Simulation summary

formula & space group & case & method & remark & electron affinity (EA) [eV] \\
\hline
(001)-oriented LiMn2O4 surface & C2/m & terminated by half a layer of Mn, with Li beneath, from the bulk band edges & r2SCAN+U & - & 3.03 \\
(11-20)-oriented SrBiMnFeO6 surface & R3 & O-terminated, with O and O beneath, from the bulk band edges & r2SCAN+U & - & 4.86 \\
(010)-oriented Sr5Al2As6 surface & Pbam & Sr-terminated, with As beneath, from the bulk band edges & r2SCAN+rVV10 & - & 1.56 \\
(010)-oriented La4PdO7 surface & C2/m & La4PdO7-terminated, with La4PdO7 beneath, from the bulk band edges & DFT-HSE06 & - & 2.66 \\
(10-12)-oriented In2BP3O12 surface & P63/m & terminated by O (out of InO), with half a layer of O, half a layer of O, half a layer of O, half a layer of O, P, P, In (out of InO) and 2 O beneath, from the bulk band edges & DFT-r2SCAN & - & 4.80 \\
(0001)-oriented ilmenite-type ZnGeO3 surface & - & Zn-terminated, with 3 O beneath, from the bulk band edges & DFT-HSE06 & - & 3.08 \\
(111)-oriented NiSi64 surface & P-43m & terminated by 16 Si, with 16 Si, 16 Si, 16 Si and Ni beneath, from the bulk band edges & DFT-HSE06 & - & 4.46 \\
Sr2NbN3 & C2/c & (001) surface, ending in N over Sr, from the bulk band edges & DFT-HSE06 & - & 1.47 \\
MgCdO2 & R-3m & (01-12) surface, ending in O over MgCd, from the bulk band edges & DFT-r2SCAN & - & 5.71 \\
(112)-oriented Rb2Co3S4 surface & Ibam & terminated by half a layer of Co, with RbS beneath, from the bulk band edges & DFT-HSE06 & - & 2.31 \\
K2NdP2S7 & P21/c & (10-2) surface, ending in K over S, from the bulk band edges & DFT-HSE06 & 4f levels left out & 2.37 \\
(10-10)-oriented NaTb(SO4)2·H2O surface & P3121 & terminated by half a layer of H, with half a layer of H, O (out of OH) and O beneath, from the bulk band edges & DFT-HSE06 & 4f levels left out & 0.27 \\
Mg6Bi2PN & Fm-3m & (100) surface, ending in half a plane of Bi over Mg, from the bulk band edges & DFT-HSE06 & - & 3.49 \\
(110)-oriented Ca2MnTa2O8 surface & C2/c & CaO-terminated, with O beneath, from the bulk band edges & DFT-HSE06 & - & 0.07 \\
mawsonite (Cu6Fe2SnS8) & - & (100) surface plane, Cu2S2-terminated, with CuFe2S2 beneath, from the bulk band edges & DFT-r2SCAN & - & 5.51 \\
(10-12)-oriented CdZnSeS surface & P3m1 & terminated by half a layer of S, with Zn beneath, from the bulk band edges & DFT-r2SCAN & - & 4.93 \\
(001)-oriented V2P4S13 surface & P-1 & S-terminated, with S beneath, from the bulk band edges & r2SCAN+rVV10 & - & 5.71 \\
CdGa4As4S & R3m & (01-120) surface, ending in CdGa4As4 over S, from the bulk band edges & DFT-HSE06 & - & 4.08 \\
(121)-oriented ScCrO3 surface & Pnma & O-terminated, with 2 O, O, O, Sc and Sc beneath, from the bulk band edges & DFT-HSE06 & - & 2.76 \\
(01-18)-oriented CdInAsS surface & R3m & CdInAsS-terminated, with CdInAsS beneath, from the bulk band edges & DFT-HSE06 & - & 4.70 \\
Ba3IrO6 & C2/m & (11-1) surface, ending in O over Ba, from the bulk band edges & DFT-HSE06 & - & 2.51 \\
RbNiBr3 & P63/mmc & (11-20) surface, ending in half a plane of RbNiBr over Br, from the bulk band edges & r2SCAN+U+rVV10 & - & 3.33 \\
(10-17)-oriented MnHfO3 surface & R-3 & O-terminated, with Mn, O and HfO beneath, from the bulk band edges & DFT-HSE06 & - & 1.68 \\
(010)-oriented monoclinic Sr2MnMoO6 surface & - & O-terminated, with O beneath, from the bulk band edges & r2SCAN+U & - & 3.80 \\